- hexagonal CaMg2BN3 (No. 194), -1.5% (0001) biaxial strain, out-of-plane dimension fixed: optB88-vdW calculated bandgap 0.00 eV